Calculated properties

single-layer GeS with the SnS-type structure, at -1% biaxial strain, relaxed from a polar start / r²SCAN+rVV10 (remark: not checked against measurements) / σAC (2D stress along armchair, positive for tension): -0.41 N/m / 2D stress in the zigzag direction (tensile positive): -0.77 N/m
the gas-phase dissociative electron attachment e⁻ + IrClBr3 → IrClBr2 + Br⁻ / ωB97M-V//ωB97X-D3(BJ) (remark: not checked against measurements; a ground state's spin is unsure) / thermochemical onset at 0 K: -1.61 eV
bare W(110), reaction Hf(NMe2)4 → C8H23HfN4* + H* (by C-H scission; Hf(NMe2)4 = tetrakis(dimethylamido)hafnium) at a full inhibitor layer of trimethylamine (bound by NMe3 → C3H8N* + ½ H2; 3.4 per nm²), 1.48 nm² cell, gas at 10 Pa / transition-state theory on rev-vdW-DF2//r²SCAN+rVV10 (remark: not checked against measurements; an unconfirmed saddle; assumes that the H is carried off; the inhibitors move aside, over an unknown barrier; with estimated vibrations) / common logarithm of the net per-site reaction rate in s⁻¹ at 150 °C, competition from other reactions ignored: -11.1 / common logarithm of the net per-site reaction rate in s⁻¹ at 250 °C, competition from other reactions ignored: -10.3 / common logarithm of the net per-site reaction rate in s⁻¹ at 350 °C, competition from other reactions ignored: -9.7
bare TiN(100), reaction Ru(chd)(CO)3 → C9H7O3Ru* + H* (by C-H scission, on the surface's metal atoms; Ru(chd)(CO)3 = tricarbonyl(1,3-cyclohexadiene)ruthenium) at a full inhibitor layer of pyridine (bound by pyridine → C5H4N* + ½ H2; 4.5 per nm²), 1.78 nm² cell, gas at 10 Pa / transition-state theory on r²SCAN+rVV10 (remark: not checked against measurements; from a constrained structure, not a true saddle; its electronic state is in doubt; with estimated vibrations) / log₁₀ of the Arrhenius prefactor for the surface reaction starting from the adsorbed state, in s⁻¹, at 250 °C: 12.3 / log10 of the first-order rate constant for reaction of the adsorbed species, in s⁻¹, at 250 °C: -21.0
the reaction SiI3N(C(CH3)(NCH3))(CH3)* → SiI2N(C(CH3)(NCH3))(CH3)* + I* on Si-terminated CoSi2(111) / r²SCAN+rVV10//rev-vdW-DF2 (remark: the same calculation in rev-vdW-DF2 missed its lab check; a lower, chelated state may have been missed) / activation energy from the adsorbed reactant: 0.36 eV
gaseous SiFCl3, name: trichlorofluorosilane / ωB97X-D3(BJ) / Si–F interatomic distance: 1.579 Å / center–ligand internuclear distance R(Si–Cl): 2.012 Å / bond angle ∠(Cl–Si–Cl): 110 degrees / smallest Cl–Si–F bond angle: 108 degrees / maximum Cl–Si–F valence angle: 109 degrees
1.3×10²¹ cm⁻³ N-doped SiC (polytype 4H, P63mc, C-site dopant fraction 2.78%), periodic array of neutral dopants, site beside 4 Si (hexagonal), at the undoped r2SCAN lattice, site symmetry 3m, no spin-orbit coupling / HSE06 on r²SCAN geometries (remark: not checked against measurements; another form is close in energy, and other methods may prefer it) / EF − EC: 0.324 eV
CH3NH2 on tetragonal MoSi2(112) with Si termination / detailed balance with unit sticking on RPBE//rev-vdW-DF2 (remark: the same calculation in rev-vdW-DF2 missed its lab check on binding energies) / log₁₀ of the desorption rate coefficient in s⁻¹ at 200 °C: 9.8 / log₁₀ of the desorption rate coefficient in s⁻¹ at 300 °C: 11.0 / log₁₀ of the desorption rate coefficient in s⁻¹ at 400 °C: 11.7
oxygen vacancy in amorphous indium–gallium–zinc oxide (In:Ga:Zn atomic ratio 1:1:4), mean over samples, Fermi level at the conduction band minimum, against ½O2 / HISS (remark: a learned potential made the glass; not checked against measurements) / lowest defect formation energy over all sites, charge state +2: 3.04 eV / lowest defect formation energy over all sites, charge state 0: 2.86 eV
O vacancy with one H inside, in amorphous GaZnO (cation ratio Ga:Zn = 5:1), charge -1, with H bonded to Ga at 1.54 Å, and 2.40 Å from the nearest O / r2SCAN meta-GGA (remark: a learned potential made the glass; this method's wavenumbers just missed their lab check) / highest harmonic vibrational frequency of H: 2022 1/cm / net atomic charge of H from Bader analysis: -0.40 e
gas-phase reaction cyclo[CH2CH2CH2CHCH] → cyclo[CH2CHCH2CHCH] + H / a collision-limit estimate on CCSD(T)//PBE0-D3(BJ) with Lindemann falloff (remark: not checked against measurements) / log10 of the upper-bound rate coefficient in s⁻¹ (300 °C, 100 Pa N2 buffer gas): -20.0
amorphous hydrogenated silicon carbonitride (a-SiCN:H) containing 39 at.% hydrogen (Si36N22C28H54 model), one H2 molecule, at one cell's bottleneck, centred 1.96 Å from the nearest atom of the undisturbed glass, closest contact H to H 1.84 Å / r²SCAN on r²SCAN+rVV10 geometries (remark: not checked against measurements; the glass is a bond-switching model) / percolation barrier for permeation through the glass, measured from the free gas: 0.22 eV / energy barrier for diffusion along the easiest path through the glass (highest point minus lowest-energy site): 0.26 eV
the gas-phase reaction LaCl2(OMe) → LaCl2 + OMe / a collision-limit estimate on CCSD(T)//PBE0-D3(BJ) (remark: not checked against measurements) / upper-bound log10 k(p→∞) at 200 °C, with k in s⁻¹: -36.3 / upper-bound log10 k(p→∞) at 300 °C, with k in s⁻¹: -26.8 / upper-bound log10 k(p→∞) at 400 °C, with k in s⁻¹: -20.2
NH2/NH-terminated amorphous Si3N4 (4.3 NH2/nm², 4.3 NH/nm²), (cyclopentadienyl)tris(dimethylamido)hafnium adsorbed on a full inhibitor layer of butylamine (bound by BuNH2 → C4H11N*; 1.7 per nm²), less one molecule per cell,, 1.16 nm² cell / rev-vdW-DF2//r²SCAN+rVV10 (remark: not checked against measurements; one patch of a glass that a learned potential made; the slab has a lower form) / adsorption energy for molecular (undissociated) adsorption, negative if favorable: -1.06 eV
GaI3 adsorbed on α-cristobalite SiO2(101) with 4.9 single silanols per nm², coverage 0.61 per nm², intact / r²SCAN+rVV10 / Bader charge on the adsorbate (net, positive for electron loss): 0.01 e / shift in the local vacuum level above the surface upon adsorption: 0.32 eV
amorphous oxide with a metal composition of In:Ga:Zn = 5:1:3, In atom (neighbours O at 2.15, 2.17, 2.30, 2.32 and 2.45 Å; nearest metal Zn at 3.15 Å; 2.11 Å from the defect) with the most spin in its sphere at an O vacancy (charge +1; the missing O was bonded to 2 In, 1 Ga and 1 Zn; nearest metals In at 2.1 Å, Zn at 2.3 Å, In at 2.6 Å, In at 3.2 Å and Ga at 3.2 Å) / r2SCAN meta-GGA (remark: not checked against measurements; a learned potential made the glass; it may ionize in a larger cell; this method's Ga and In couplings were 30 to 70% too small in two measured radicals; the isotropic part lacks core polarization; this form is never the stable one in HSE06) / ¹¹⁵In isotropic hyperfine coupling constant: 4007 MHz / smallest-magnitude principal value of the ¹¹⁵In hyperfine tensor: 3935 MHz / A_mid(¹¹⁵In) (hyperfine principal value of intermediate magnitude): 3938 MHz / largest-magnitude principal value of the ¹¹⁵In hyperfine tensor: 4147 MHz
atomic hydrogen (one atom) on free-standing single-layer graphene with one V_C defect / HSE06-D3(BJ) on r²SCAN+rVV10 geometries (remark: r2SCAN+rVV10 missed the one such barrier measured; only between two bound sites, not for getting free; leaving the opening costs more; partly strain, at r2SCAN+rVV10's lattice constant) / permeation barrier across the sheet relative to the landing site: 0.46 eV
gaseous TaF4(SH) / PBE0-D3(BJ) / shortest Ta-F bond in the coordination sphere of the central atom: 1.845 Å / maximum centre–ligand Ta–F bond distance: 1.874 Å / R(Ta-S), central atom-ligand: 2.363 Å / partial charge on the central Ta from IAO population analysis: 2.02 e / net Bader charge on the Ta center: 3.04 e
substrate-free film with 10 layers of cations cut parallel to (-201) from a theta-phase Al2O3 crystal (C2/m), indexed on a 11.8 × 2.9 × 5.6 Å cell, bare / one-shot HSE06 on r²SCAN+rVV10 orbitals and geometries (remark: this method missed its lab check; the k-mesh can miss a band edge) / depth of the bulk valence band maximum below the average of the two surface vacuum levels: 9.20 eV
cubic Al3Sc (space group Pm-3m), O_i, most stable site, O next to 3 Al and 1 Sc / r2SCAN meta-GGA (remark: rough, from a coarse k-mesh) / defect relaxation volume: 11.5 Å3
zinc-blende GeSi (space group F-43m), interstitial P, in the growth that favours it most, with chemical potentials relative to the elements of -0.36 eV for P / r²SCAN with HSE06 band edges (remark: a lower state may be missing; not checked against measurements) / energy of formation for net charge +1 with the electron chemical potential at the VBM: 3.43 eV / energy of formation for net charge 0 with the electron chemical potential at the VBM: 3.91 eV / energy of formation for net charge -1 with the electron chemical potential at the VBM: 4.57 eV / defect formation energy E^f for a mid-gap Fermi level: 3.91 eV
the gas-phase dissociation CH3CHF⁻ → CH3CF + H⁻, parent molecule: 1-fluoroethyl radical / ωB97M-V//ωB97X-D3(BJ) (remark: not checked against measurements) / 0 K dissociation energy: 2.98 eV
IrF* → Ir* + F* on Si-precovered Ir(111) (16.5 Si/nm²), 1.03 nm² cell / RPBE//rev-vdW-DF2 (remark: the surface itself rearranges; the layer rearranges into a lower form than its reference; the layer has a lower arrangement that the search missed; the barrier may be far too high, as the path may not begin at the reactant's lowest pose; counts from the reactant's rearranged layer; the top may be too high, as its layer is in a higher form than the reactant's; the layer is metastable) / activation energy from the adsorbed reactant: 0.41 eV
Au_W in free-standing monolayer 2H-WS2 / dielectric-dependent range-separated hybrid r²SCAN (remark: such values missed their lab check) / trap level Et − Ev (+/0): 0.86 eV / trap depth Ec − Et (+/0): 2.07 eV / ε(+1/0) − E_vac: -5.57 eV / trap level Et − Ev (0/−): 1.87 eV / trap depth Ec − Et (0/−): 1.06 eV / ε(0/-1) − E_vac: -4.56 eV
cubic Ta (space group Im-3m), free-standing [110] NW (diameter 0.83 nm), 14 atoms per repeat / RPBE on rescaled r²SCAN geometries (remark: this method missed its lab check on elements' work functions) / electron work function: 3.34 eV
gas-phase dissociative ionization e⁻ + HfF(NMe2)3 → HfF(NMe2)2 + NMe2⁺ + 2 e⁻ / B2GP-PLYP-D3(BJ)//ωB97X-D3(BJ) (remark: not checked against measurements; a ground state's spin is unsure; the ion is taken intact, though it has a lower isomer) / thermochemical onset at 0 K: 12.98 eV
gallium and scandium co-doped monoclinic Hf0.5Zr0.5O2 (P21/c) on 3.12% and 3.12% of cation sites respectively, with 1.56% of O sites vacant for charge compensation, stress-free, one quasi-random Hf15Zr15GaScO63 cell / GGA-PBEsol (remark: not checked against measurements) / total energy difference with respect to the polar Pca2_1 polymorph: -54.4 meV per formula unit
a 6-atom Ti cluster on bare Si(100), with buckled dimers (p(2×2)), lowest flat-lying form / r²SCAN+rVV10 (remark: an atom lies within the surface; the program warned about an electronic state; the flat form isn't level) / shortest Ti-Ti distance in the cluster: 2.58 Å / shortest distance to a surface Si atom: 2.45 Å / total Bader charge of the cluster: 5.61 e / Hirshfeld net spin population N↑ − N↓ of the cluster: 1.6 Bohr magnetons / adhesion energy of the cluster to the support, without cluster relaxation energy (positive = attractive): 21.35 eV
the third intermediate in the aqueous cleavage of the Si-N bond of Si(NH2)2F-N(SiH3)2 (a cluster model of silicon nitride) by water (helped by H3PO4), 3 further explicit waters, etchant at 1 mol/L, associative path; at this point: adduct / B3LYP-D4/C-PCM / distance between the central Si and the leaving N: 1.737 Å / new-bond length d(Si–O): 1.647 Å / entering group–reaction centre–leaving group bond angle: 116 degrees
HCOOH* → COOH* + H* on Rh(111) already carrying 6.0 × 10¹⁴ CO/cm², 1.01 nm² cell / r²SCAN+rVV10//rev-vdW-DF2 (remark: the same calculation in rev-vdW-DF2 missed its lab check on clean surfaces' barriers; any barrier to entering the layer is left out; the slab's lower magnetic state isn't used) / apparent activation energy relative to the gas-phase reactant: -0.73 eV
the gas-phase dissociative ionization e⁻ + BrNO → NBr⁺ + O + 2 e⁻ / CCSD(T)//ωB97X-D3(BJ) (remark: not checked against measurements) / thermochemical onset at 0 K: 15.77 eV
H-covered 3C-SiC(001)-2×1, gain peak (mostly the Si-H stretch of SiH bonded to two C and Si) in the infrared difference spectrum (after less before, reacting groups only, field normal to the surface, 20 cm-1 line width) of the step CH3(g) + H* → CH4(g) (at a surface Si atom), 1.5 nm² cell / r²SCAN+rVV10 (remark: the product may have lower forms) / harmonic frequency: 2169 1/cm